{"compound": "α-RuP4", "space_group": "P21/c", "system": "(010) surface, 11.6 Å film", "method": "r²SCAN+rVV10", "E_vac − E_CBM [eV]": 4.9}
{"compound": "ScZrSi", "space_group": "P4/nmm", "system": "neutral Sc vacancy, 24-atom cell, from the pure elements", "method": "r2SCAN meta-GGA", "ΔE_f [eV]": 3.8}
{"compound": "Cr2PdTe6", "space_group": "No. 162", "system": "isolated sheet, 1 ML", "method": "DFT-LDA", "remark": "doubtful: it includes the strain energy of another functional's geometry", "ΔE_f [eV per atom]": 0.0}
{"compound": "ordered Hf2TiSi0.5Ge1.5", "space_group": "No. 8", "method": "rev-vdW-DF2", "calculated energy gap [eV]": 0.0}